DFT (r2SCAN) gives a 2D sheet of MoReS2Se2 [Cm, no. 8] (2-layer) a density of states within about 0.2 eV of the Fermi energy of 0.425 states/eV per atom. rev-vdW-DF2 gives a film, in (100) orientation, of indium(III) antimonide (InSb) (approx. thickness 12 Å, P instead of the outermost Sb) a density of states within about 0.2 eV of the Fermi energy of 0.460 states/eV per atom. DFT (PBEsol) gives a film, in (111) orientation, of cadmium metal (Cd) (approx. thickness 13 Å, Ge instead of the outermost Cd) (remark: doubtful) a density of states within about 0.2 eV of the Fermi energy of 0.348 states/eV per atom. DFT (PBE) gives ZnSiSb2 [R3m, no. 160] a density of states within about 0.2 eV of the Fermi energy of 0.225 states/eV per atom and a mean Fermi speed of 4.489 10⁵ m/s. DFT (PBE) predicts that the (100) surface of ThCr2Si2-type BaPd2As2 [I4/mmm] (6.8 Å film) has a density of states within about 0.2 eV of the Fermi energy of 0.584 states/eV per atom. DFT (PBEsol) gives the (11-20) surface of CoPdNi [P3m1] (6.5 Å film) a density of states within about 0.2 eV of the Fermi energy of 1.205 states/eV per atom, a spin polarisation near the Fermi level of -66.93 % and a largest on-site spin moment of 1.971 Bohr magnetons. DFT (PBE) predicts that MgAl [R-3m, no. 166] has a density of states within about 0.2 eV of the Fermi energy of 0.401 states/eV per atom and a mean Fermi speed of 11.99 10⁵ m/s. DFT (LDA) gives PdNi [R-3m, no. 166] a density of states within about 0.2 eV of the Fermi energy of 1.649 states/eV per atom, a mean Fermi speed of 2.845 10⁵ m/s, a spin polarisation near the Fermi level of -76.49 % and a largest on-site spin moment of 0.794 Bohr magnetons. DFT (PBEsol) predicts that the (110) surface of Au [Im-3m] (4.6 Å film) has a density of states within about 0.2 eV of the Fermi energy of 0.317 states/eV per atom. DFT (r2SCAN) predicts that NbCd3 [Pm-3m, no. 221] has a density of states within about 0.2 eV of the Fermi energy of 0.409 states/eV per atom and a mean Fermi speed of 4.941 10⁵ m/s. DFT (PBE) predicts that Pt2Mo-type VNi2 [Immm, no. 71] has a density of states within about 0.2 eV of the Fermi energy of 0.894 states/eV per atom and a mean Fermi speed of 3.329 10⁵ m/s. PW91 gives the (10-10) surface plane of C14 Laves phase KAu2 [P63/mmc, no. 194] (slab thickness = 5.0 Å) (remark: doubtful) a density of states within about 0.2 eV of the Fermi energy of 0.423 states/eV per atom. DFT (LDA) gives the (11-20) surface plane of ZrMoN2 [P-6m2, no. 187] (slab thickness = 9.0 Å) a density of states within about 0.2 eV of the Fermi energy of 0.663 states/eV per atom. DFT (PBE) gives the (11-20) surface plane of NiPt [R-3m, no. 166] (slab thickness = 6.8 Å) a density of states within about 0.2 eV of the Fermi energy of 1.587 states/eV per atom, a spin polarisation near the Fermi level of -59.04 % and a largest on-site spin moment of 0.883 Bohr magnetons. PBEsol+SOC predicts that a film, in (111) orientation, of PdCd3 (approx. thickness 7 Å, Ag instead of the outermost Cd) (remark: doubtful) has a density of states within about 0.2 eV of the Fermi energy of 0.530 states/eV per atom. DFT (r2SCAN) predicts that the (001) surface of NbPSe [Immm] (12.4 Å film) has a density of states within about 0.2 eV of the Fermi energy of 0.316 states/eV per atom. DFT (PBEsol) gives the (0 1 0) surface plane of TiIrSi2 [P21/m, no. 11] (slab thickness = 4.0 Å) a density of states within about 0.2 eV of the Fermi energy of 0.553 states/eV per atom. DFT (PBE) predicts that the (001) surface of NdO [Fm-3m] (5.0 Å film) has a density of states within about 0.2 eV of the Fermi energy of 1.566 states/eV per atom, a spin polarisation near the Fermi level of 84.31 % and a largest on-site spin moment of 3.319 Bohr magnetons. DFT (PBEsol) gives the (11-20) surface plane of VMoN2 [P-6m2, no. 187] (slab thickness = 5.6 Å) a density of states within about 0.2 eV of the Fermi energy of 0.604 states/eV per atom. vdW-DF-cx predicts that the (1 1 0) surface plane of RuNiAl2 [P4/mmm, no. 123] (slab thickness = 4.2 Å) has a density of states within about 0.2 eV of the Fermi energy of 0.734 states/eV per atom. DFT (PBE) predicts that the (1 1 0) surface plane of CrAu4 [I4/m, no. 87] (slab thickness = 13.9 Å) has a density of states within about 0.2 eV of the Fermi energy of 0.469 states/eV per atom, a spin polarisation near the Fermi level of 33.43 % and a largest on-site spin moment of 3.411 Bohr magnetons. DFT (PBEsol) predicts that Hf3Se5Te [Cm] (remark: doubtful) has a density of states within about 0.2 eV of the Fermi energy of 0.090 states/eV per atom. DFT (PBEsol) gives the (11-20) surface of WMo3N4 [P-6m2] (5.7 Å film) a density of states within about 0.2 eV of the Fermi energy of 0.568 states/eV per atom. DFT (PBE) gives a film, in (110) orientation, of iron rhodium (FeRh) (≈8-Å-thick layer) a density of states within about 0.2 eV of the Fermi energy of 0.835 states/eV per atom, a spin polarisation near the Fermi level of -53.62 % and a largest on-site spin moment of 3.137 Bohr magnetons.